Formula; Symmetry; Case; Theory; Result
tetragonal TiNb2Pb; P42/mmc, tetragonal; -; LDA (VWN); "density of states within about 0.2 eV of the Fermi level 1.639 states/eV per atom; largest spin moment on one atom 0.000 μB"
Ba3Ni2O5; Cmmm; -; DFT (PBEsol); "density of states within about 0.2 eV of the Fermi level 0.613 states/eV per atom; spin polarisation near the Fermi level -53.99 %; largest spin moment on one atom 0.320 μB"
orthorhombic Mo4Ir2PtAg; Pmm2, orthorhombic; ε_biax = +0.75% in the (001) plane; DFT (PBEsol); "density of states within about 0.2 eV of the Fermi level 0.576 states/eV per atom; energy relative to the unstrained cell 2.951 meV/atom; mean in-plane stress, positive in tension 4.385 GPa"
C11b Cr2Al; I4/mmm, tetragonal; +1.5% uniaxial deformation along [001]; r²SCAN+rVV10; "density of states within about 0.2 eV of the Fermi level 0.766 states/eV per atom; mean Fermi velocity 3.098 10⁵ m/s; energy relative to the unstrained cell 1.974 meV/atom; uniaxial stress, positive in tension 3.618 GPa"
orthorhombic V5Ir; Cmmm, orthorhombic; -; DFT (LDA); density of states within about 0.2 eV of the Fermi level 0.800 states/eV per atom
orthorhombic ordered Ge1.5Si1.5C2; Imm2, orthorhombic; sheared by +2.25% between the [010] and [100] axes; hybrid DFT (HSE06); density of states within about 0.2 eV of the Fermi level 0.077 states/eV per atom
monoclinic Ca3BeGe6; Pm, monoclinic; -; DFT (r2SCAN); density of states within about 0.2 eV of the Fermi level 0.294 states/eV per atom
VMnGaC; P-3m1; -; hybrid DFT (HSE06); "density of states within about 0.2 eV of the Fermi level 0.421 states/eV per atom; spin polarisation near the Fermi level 8.77 %; largest spin moment on one atom 2.828 μB"
rhombohedral ordered In0.6Al0.4P; R-3m, rhombohedral; -; DFT (r2SCAN); density of states within about 0.2 eV of the Fermi level 0.428 states/eV per atom
monoclinic Co2Pt3; C2/m, monoclinic; -; AM05; "density of states within about 0.2 eV of the Fermi level 1.114 states/eV per atom; spin polarisation near the Fermi level -49.39 %; largest spin moment on one atom 1.860 μB"
trigonal ZrCo2Sb2; P-3m1, trigonal; at 1.5 gigapascals; vdW-DF3-opt2; density of states within about 0.2 eV of the Fermi level 0.785 states/eV per atom
tetragonal Ir4CoAl5; P4/mmm, tetragonal; (001) plane strained biaxially by +2.4%, remaining dimensions unchanged; MS2; "density of states within about 0.2 eV of the Fermi level 0.199 states/eV per atom; spin polarisation near the Fermi level 24.39 %; largest spin moment on one atom 0.863 μB"
tetragonal ordered FeSn0.5Si0.5; P4/mmm, tetragonal; -; DFT (PBEsol); "density of states within about 0.2 eV of the Fermi level 0.539 states/eV per atom; mean Fermi velocity 2.678 10⁵ m/s; shear modulus (Hill average) 70.40 GPa; Young's modulus (Hill average) 188.5 GPa; elastic constant C12 103.5 GPa; elastic constant C44 55.93 GPa"
orthorhombic Tl3GaAlSb5; Imm2, orthorhombic; -; rSCAN; density of states within about 0.2 eV of the Fermi level 0.040 states/eV per atom
orthorhombic Mo3C2; Cmcm, orthorhombic; -; DFT (r2SCAN); density of states within about 0.2 eV of the Fermi level 0.398 states/eV per atom
Sn2HgBi2; I4/mmm; -; optB86b-vdW; density of states within about 0.2 eV of the Fermi level 0.340 states/eV per atom